Simulation summary

We ran r²SCAN on crystalline Nb3TaC4 on amorphous ZrO2 (remark: a learned potential made the glass) and found that its work function of the separated electrode is 3.585 eV and its unrelaxed work of separation is 1.993 J/m2.

We ran r²SCAN on Co₃V/a-Al₂O₃ (remark: a learned potential made the glass) and found that its work function of the separated electrode is 4.203 eV and its unrelaxed work of separation is 1.922 J/m2.

When zirconium trialuminide/a-HfO₂ is calculated with r²SCAN (remark: a learned potential made the glass), the work function of the separated electrode is 4.109 eV and the unrelaxed work of separation is 1.893 J/m2.

When crystalline Sc₃Zr/a-HfO₂, with 4.5 O/nm² at the interface is calculated with r²SCAN (remark: a learned potential made the glass), the work function of the separated electrode is 3.288 eV and the unrelaxed work of separation is 4.183 J/m2.

We ran r²SCAN on largely disordered PbZr on amorphous Al2O3 (remark: a learned potential made the glass) and found that its work function of the separated electrode is 3.602 eV and its unrelaxed work of separation is 2.268 J/m2.

When crystalline Mo₃Ru/a-HfO₂, with 2 O/nm² at the interface is calculated with r²SCAN (remark: a learned potential made the glass), the work function of the separated electrode is 4.934 eV and the unrelaxed work of separation is 3.084 J/m2.

When crystalline hafnium/a-HfSiO₄ is calculated with r²SCAN (remark: a learned potential made the glass), the work function of the separated electrode is 4.260 eV and the unrelaxed work of separation is 3.117 J/m2.

When Bi₃Ta/a-Al₂O₃ is calculated with r²SCAN (remark: a learned potential made the glass), the work function of the separated electrode is 4.067 eV and the unrelaxed work of separation is 0.284 J/m2.